Simulation summary

DFT-PBE predicts that ordered LaAl$_{0.5}$Ga$_{0.5}$O$_{3}$ in R-3 (at 15 GPa) has an a-axis length of 5.371 Å, a c lattice constant of 13.00 Å, a D$_{calc}$ of 7.219 g/cm^3, a mean nearest-neighbour (NN) spacing of 1.989 Å, a shortest Ga–neighbor distance in the first coordination shell of 1.948 Å and a first-shell Ga bond distance (max.) of 1.948 Å.
PBE+U predicts that MgEuCoAl3 in Pmma has an a-axis length of 7.593 Å, a b of 4.185 Å and a c lattice constant of 7.295 Å.
DFT-PBE gives ordered YSc$_{0.5}$In$_{0.5}$N$_{2}$ in C2/m an a-axis length of 11.04 Å, a b of 3.382 Å, a c lattice constant of 5.871 Å, a D$_{calc}$ of 6.048 g/cm^3, a mean nearest-neighbour (NN) spacing of 2.345 Å and a β (conventional cell) of 99.77 deg.
PBE+U predicts that Pb$_{4}$Ag$_{4}$Gd$_{3}$ in C2/m has an a-axis length of 17.33 Å, a b of 4.688 Å, a c lattice constant of 7.516 Å and a β (conventional cell) of 113.2 deg.
PBE+D3(BJ) predicts that MgSn$_{3}$O$_{4}$ in Amm2 (+0.8% biaxial strain in the (001) plane) has an a-axis length of 3.937 Å, a b of 7.607 Å, a c lattice constant of 9.338 Å, a D$_{calc}$ of 5.277 g/cm^3, a mean nearest-neighbour (NN) spacing of 2.119 Å and a shortest O–neighbor distance in the first coordination shell of 2.005 Å.
DFT-PBEsol predicts that AlLuSc$_{2}$O$_{6}$ in P-6m2 (+3% uniaxial strain along [0001]) has an a-axis length of 3.399 Å, a c lattice constant of 12.09 Å, a D$_{calc}$ of 5.327 g/cm^3, a mean nearest-neighbour (NN) spacing of 2.017 Å, a shortest Al–neighbor distance in the first coordination shell of 1.841 Å and a first-shell Al bond distance (max.) of 1.962 Å.
DFT-PBEsol predicts that CuDyRb$_{2}$Cl$_{6}$ in Fm-3m has an a-axis length of 10.17 Å, a D$_{calc}$ of 3.853 g/cm^3 and a mean nearest-neighbour (NN) spacing of 2.706 Å.
When unstrained CuS (covellite, P63/mmc) is measured, the density is 4.6 g/cm³. DFT-PBEsol predicts that CuS in P42/mmc (+2% biaxial strain in the (001) plane) has an a-axis length of 3.494 Å, a c lattice constant of 5.843 Å, a D$_{calc}$ of 4.452 g/cm^3, a mean nearest-neighbour (NN) spacing of 2.277 Å, a shortest S–neighbor distance in the first coordination shell of 2.277 Å and a first-shell S bond distance (max.) of 2.277 Å.
Experiment gives unstrained TiMgO3 (geikielite, R-3) a density of 3.895 g/cm³ (299 K, X-ray cell volume). DFT-r2SCAN gives TiMgO$_{3}$ in C2/m (+3% biaxial strain in the (001) plane) an a-axis length of 11.49 Å, a b of 3.038 Å, a c lattice constant of 6.438 Å, a D$_{calc}$ of 3.698 g/cm^3, a mean nearest-neighbour (NN) spacing of 1.907 Å and a shortest O–neighbor distance in the first coordination shell of 1.773 Å.
DFT-PBE gives NiPd$_{2}$PtSi$_{4}$ in Pm (-0.8% biaxial strain in the (001) plane) an a-axis length of 5.499 Å, a b of 3.457 Å, a c lattice constant of 6.034 Å, a D$_{calc}$ of 8.381 g/cm^3, a mean nearest-neighbour (NN) spacing of 2.394 Å and a shortest Si–neighbor distance in the first coordination shell of 2.356 Å.
DFT-PBEsol gives ordered Si$_{0.5}$Ge$_{0.5}$ in Imm2 (-1.6% uniaxial strain along [100]) an a-axis length of 3.859 Å, a b of 3.926 Å, a c lattice constant of 27.79 Å, a D$_{calc}$ of 3.972 g/cm^3, a mean nearest-neighbour (NN) spacing of 2.380 Å and a shortest Ge–neighbor distance in the first coordination shell of 2.384 Å.
DFT-PBE gives ordered KTa$_{0.5}$Nb$_{0.5}$O$_{3}$ in P4/mmm (+1.2% uniaxial strain along [001]) an a-axis length of 4.018 Å, a c lattice constant of 8.148 Å, a D$_{calc}$ of 5.657 g/cm^3, a mean nearest-neighbour (NN) spacing of 2.181 Å, a shortest Nb–neighbor distance in the first coordination shell of 2.009 Å and a first-shell Nb bond distance (max.) of 2.038 Å.
DFT-PBE predicts that SnCdTe$_{3}$ in R3m (+1.5% uniaxial strain along [1-100]) has an a-axis length of 4.437 Å, a c lattice constant of 27.57 Å, a D$_{calc}$ of 6.576 g/cm^3, a mean nearest-neighbour (NN) spacing of 3.005 Å, a shortest Cd–neighbor distance in the first coordination shell of 2.921 Å and a first-shell Cd bond distance (max.) of 3.181 Å.
DFT-PBEsol predicts that Al$_{3}$CuNi in P3m1 has an a-axis length of 4.062 Å, a c lattice constant of 4.885 Å, a D$_{calc}$ of 4.833 g/cm^3 and a mean nearest-neighbour (NN) spacing of 2.425 Å.
DFT-PBEsol predicts that AlCoNa$_{2}$O$_{4}$ in C2/m (-0.8% uniaxial strain along [001]) has an a-axis length of 10.63 Å, a b of 2.883 Å, a c lattice constant of 4.924 Å, a D$_{calc}$ of 4.359 g/cm^3, a mean nearest-neighbour (NN) spacing of 2.016 Å and a shortest Co–neighbor distance in the first coordination shell of 1.932 Å.
DFT-PBEsol predicts that Zn$_{2}$MgO$_{3}$ in P3m1 has an a-axis length of 3.256 Å, a c lattice constant of 15.50 Å, a D$_{calc}$ of 4.739 g/cm^3, a mean nearest-neighbour (NN) spacing of 1.973 Å and a shortest interatomic distance involving Zn of 1.975 Å.
DFT-PBE gives Mn2Co2N in Cmmm an a-axis length of 5.737 Å, a b of 6.485 Å, a c lattice constant of 2.814 Å, a D$_{calc}$ of 7.668 g/cm^3, a mean nearest-neighbour (NN) spacing of 1.914 Å and a shortest N–neighbor distance in the first coordination shell of 1.881 Å.
rev-vdW-DF2 gives PtSiCSn in P3m1 (+1.5% biaxial strain in the (0001) plane) an a-axis length of 3.314 Å, a c lattice constant of 13.97 Å, a D$_{calc}$ of 8.848 g/cm^3, a mean nearest-neighbour (NN) spacing of 2.145 Å, a shortest Sn–neighbor distance in the first coordination shell of 2.157 Å and a first-shell Sn bond distance (max.) of 2.220 Å.
DFT-PBEsol predicts that RbC$_{8}$ in P6/mmm (-1% biaxial strain in the (0001) plane) has an a-axis length of 4.909 Å, a c lattice constant of 5.626 Å, a D$_{calc}$ of 2.568 g/cm^3, a mean nearest-neighbour (NN) spacing of 1.609 Å, a shortest Rb–neighbor distance in the first coordination shell of 3.150 Å and a first-shell Rb bond distance (max.) of 3.150 Å.
DFT-r2SCAN gives W$_{3}$V$_{2}$TiN$_{6}$ in Imm2 (+3% uniaxial strain along [001]) an a-axis length of 5.489 Å, a b of 8.445 Å, a c lattice constant of 5.043 Å, a D$_{calc}$ of 11.16 g/cm^3, a mean nearest-neighbour (NN) spacing of 2.129 Å and a shortest W–neighbor distance in the first coordination shell of 2.122 Å.
DFT-PBEsol predicts that InBGaAl$_{2}$As$_{5}$ in R3m has an a-axis length of 3.940 Å, a c lattice constant of 48.99 Å, a D$_{calc}$ of 4.718 g/cm^3 and a mean nearest-neighbour (NN) spacing of 2.363 Å.
PBE+U gives V$_{2}$Ni$_{2}$MgO$_{8}$ in P2$_{1}$/c an a-axis length of 5.455 Å, a b of 8.256 Å, a c lattice constant of 9.205 Å and a β (conventional cell) of 120.9 deg.
DFT-r2SCAN predicts that Nb2CN in C2/m has an a-axis length of 10.44 Å, a b of 3.139 Å, a c lattice constant of 5.469 Å, a D$_{calc}$ of 7.982 g/cm^3, a mean nearest-neighbour (NN) spacing of 2.203 Å and a β (conventional cell) of 100.3 deg.
PBE+D3(BJ) predicts that GaIn$_{2}$Te$_{2}$S$_{2}$ in Pm (+1% uniaxial strain along [100]) has an a-axis length of 7.446 Å, a b of 4.078 Å, a c lattice constant of 13.11 Å, a D$_{calc}$ of 5.168 g/cm^3, a mean nearest-neighbour (NN) spacing of 2.584 Å and a shortest Ga–neighbor distance in the first coordination shell of 2.268 Å.
DFT-PBE predicts that B$_{2}$NP in R3m (-2% biaxial strain in the (0001) plane) has an a-axis length of 2.856 Å, a c lattice constant of 14.54 Å, a D$_{calc}$ of 3.230 g/cm^3, a mean nearest-neighbour (NN) spacing of 1.680 Å, a shortest N–neighbor distance in the first coordination shell of 1.583 Å and a first-shell N bond distance (max.) of 1.720 Å.
DFT-PBEsol gives NiFeB$_{2}$ in I-4m2 (-4.5% biaxial strain in the (110) plane) an a-axis length of 2.921 Å, a c lattice constant of 13.90 Å, a D$_{calc}$ of 7.654 g/cm^3, a mean nearest-neighbour (NN) spacing of 1.876 Å, a shortest B–neighbor distance in the first coordination shell of 1.764 Å and a first-shell B bond distance (max.) of 1.764 Å.
PBE+U predicts that MoFe$_{2}$Sr$_{5}$O$_{10}$ in I4/mmm has an a-axis length of 5.449 Å and a c lattice constant of 18.13 Å.
rev-vdW-DF2 predicts that ordered Sn$_{0.5}$Ge$_{0.5}$O in Cmc2$_{1}$ has an a-axis length of 4.702 Å, a b of 4.903 Å, a c lattice constant of 11.45 Å, a D$_{calc}$ of 5.618 g/cm^3 and a mean nearest-neighbour (NN) spacing of 1.985 Å.
DFT-PBEsol predicts that ordered Na$_{1.5}$Li$_{1.5}$P in Pmmm has an a-axis length of 4.733 Å, a b of 5.160 Å, a c lattice constant of 8.321 Å, a D$_{calc}$ of 1.240 g/cm^3 and a mean nearest-neighbour (NN) spacing of 2.643 Å.
DFT-PBE gives ordered Sn$_{0.5}$Ge$_{0.25}$Si$_{0.25}$ in Pmm2 an a-axis length of 4.287 Å, a b of 4.342 Å, a c lattice constant of 6.182 Å, a D$_{calc}$ of 4.880 g/cm^3 and a mean nearest-neighbour (NN) spacing of 2.586 Å.
DFT-PBEsol predicts that Bi2ZrWO8 in C2 (-2.4% biaxial strain in the (010) plane) has an a-axis length of 6.934 Å, a b of 11.49 Å, a c lattice constant of 5.001 Å, a D$_{calc}$ of 8.796 g/cm^3, a mean nearest-neighbour (NN) spacing of 1.993 Å and a shortest Zr–neighbor distance in the first coordination shell of 1.988 Å.
In the lab, HgBr (I4/mmm) shows a = 4.666, c = 11.133 Å (β, Hg2Cl2 type) and a density of 7.51 g/cm³. r2SCAN+D3(BJ) gives HgBr in I4/mmm an a-axis length of 4.641 Å, a c lattice constant of 11.29 Å, a D$_{calc}$ of 7.661 g/cm^3 and a mean nearest-neighbour (NN) spacing of 2.589 Å.